Computed values

With MS-PBEl, we obtain for the (110) face of CoPt₃ (P4/mmm, no. 123) (d_slab = 7.7 Å) (remark: doubtful) a net magnetization of 0.65 μB per atom. With r2SCAN+rVV10, we obtain for Cl substituting for C in rhombohedral graphite (C) (R-3m) (1 in 50) (remark: doubtful: the k-mesh, or the interpolation on it, may be too coarse) a change in cell volume per atom of 2.959 %. With BEEF-vdW, we obtain for the (101̄0) face of La₂Pd₆Zn (P3̄m1, no. 164) (d_slab = 9.9 Å) (remark: doubtful: it includes the strain energy of another functional's geometry) an E_surf of 1.27 J/m^2. With vdW-DF-C09, we obtain for a Ge substitutional on As in Sr₂As (I4/mmm, no. 139) (1/10 substitution) (remark: doubtful) a net μ_spin per cell of 0.001 μ_B and a highest spin moment of any atom of 0.000 μ_B. Calculations on the (100) surface of Au3Ag2In2 (C2/m) (17.7 Å film) with r2SCAN meta-GGA (remark: doubtful: it includes the strain energy of another functional's geometry) yield an E_surf of 0.66 J/m^2. With r2SCAN+D3(BJ), we obtain for a sheet of AgSCO3F3 (R-3) (2 layers) a ⟨dNN⟩ of 1.517 Å, a thickness between the outermost atoms of 19.60 Å and an avg. interlayer spacing of 11.04 Å. Calculations on Sr₃LiAu₂Sn₃ (R32, no. 155) with PET-OMAD-S (machine-learned potential) (remark: doubtful: the cell and its end members may not have kept one structure) yield an alloy formation enthalpy from the P6̄m2 parent compounds SrLiSn and SrAuSn of 6.667 meV atom⁻¹. Calculations on the (100) face of La₂TaN₃O (Immm, no. 71) (d_slab = 4.0 Å) with HSE06 hybrid DFT yield a theoretical minimum direct energy gap of 2.196 eV.